Calculated properties

Li₂Al₂SiS₆ in Cc, no. 9
functional: PBEsol
electron band mass: 0.41 m₀